gaseous SbCl2(SMe), name: dichloro(methanethiolato)antimony by binary-encounter-Bethe (BEB) theory on G0W0 levels//ωB97X-D3(BJ) (remark: not checked against measurements) → total electron ionization cross section at 70 eV 18.5 Å², total electron ionization cross section at 100 eV 17.3 Å², total electron ionization cross section at 200 eV 13.0 Å², total electron ionization cross section at 500 eV 7.32 Å², total electron ionization cross section at 1000 eV 4.35 Å²
gaseous SiCl3(NHtBu), name: (tert-butylamino)trichlorosilane by binary-encounter-Bethe (BEB) theory on G0W0 levels//ωB97X-D3(BJ) (remark: not checked against measurements) → total electron ionization cross section at 70 eV 26.5 Å², total electron ionization cross section at 100 eV 25.5 Å², total electron ionization cross section at 200 eV 19.9 Å², total electron ionization cross section at 500 eV 11.5 Å², total electron ionization cross section at 1000 eV 6.92 Å²
gaseous GeFBr2, name: dibromofluorogermyl radical by binary-encounter-Bethe (BEB) theory on G0W0 levels//ωB97X-D3(BJ) (remark: not checked against measurements) → total electron ionization cross section at 70 eV 12.3 Å², total electron ionization cross section at 100 eV 11.7 Å², total electron ionization cross section at 200 eV 9.08 Å², total electron ionization cross section at 500 eV 5.24 Å², total electron ionization cross section at 1000 eV 3.15 Å²
gaseous SbMe2(tBu), name: (tert-butyl)dimethylantimony by binary-encounter-Bethe (BEB) theory on G0W0 levels//ωB97X-D3(BJ) (remark: not checked against measurements) → total electron ionization cross section at 70 eV 23.7 Å², total electron ionization cross section at 100 eV 22.5 Å², total electron ionization cross section at 200 eV 17.3 Å², total electron ionization cross section at 500 eV 9.85 Å², total electron ionization cross section at 1000 eV 5.90 Å²
gaseous Pt(CO)2(NCMe), name: (acetonitrile)dicarbonylplatinum by binary-encounter-Bethe (BEB) theory on G0W0 levels//ωB97X-D3(BJ) (remark: not checked against measurements) → total electron ionization cross section at 70 eV 19.2 Å², total electron ionization cross section at 100 eV 19.1 Å², total electron ionization cross section at 200 eV 15.8 Å², total electron ionization cross section at 500 eV 9.58 Å², total electron ionization cross section at 1000 eV 5.89 Å²
gaseous LaCl2I, name: dichloroiodolanthanum by binary-encounter-Bethe (BEB) theory on G0W0 levels//ωB97X-D3(BJ) (remark: not checked against measurements) → total electron ionization cross section at 70 eV 17.9 Å², total electron ionization cross section at 100 eV 16.7 Å², total electron ionization cross section at 200 eV 12.5 Å², total electron ionization cross section at 500 eV 6.96 Å², total electron ionization cross section at 1000 eV 4.13 Å²
gaseous TiCpF2, name: (cyclopentadienyl)difluorotitanium by binary-encounter-Bethe (BEB) theory on G0W0 levels//ωB97X-D3(BJ) (remark: not checked against measurements) → total electron ionization cross section at 70 eV 16.7 Å², total electron ionization cross section at 100 eV 16.8 Å², total electron ionization cross section at 200 eV 14.1 Å², total electron ionization cross section at 500 eV 8.64 Å², total electron ionization cross section at 1000 eV 5.34 Å²
gaseous Al(allyl)Me2, name: (allyl)dimethylaluminium by binary-encounter-Bethe (BEB) theory on G0W0 levels//ωB97X-D3(BJ) (remark: not checked against measurements) → total electron ionization cross section at 70 eV 18.1 Å², total electron ionization cross section at 100 eV 17.3 Å², total electron ionization cross section at 200 eV 13.3 Å², total electron ionization cross section at 500 eV 7.59 Å², total electron ionization cross section at 1000 eV 4.55 Å²